First-principles data

When the gas-phase reaction MoH2Cp2 + SiH3OSiOSiH3 → MoH(SiH(OSiH3)2)Cp2 (second reactant: a molecular model of a twofold Si, which is a silylene; surface modeled: silica) is calculated with ωB97M-V//ωB97X-D3(BJ) (remark: not checked against measurements), the activation enthalpy at 298 K relative to the separated reactants on the singlet surface is 9.3 kJ mol⁻¹.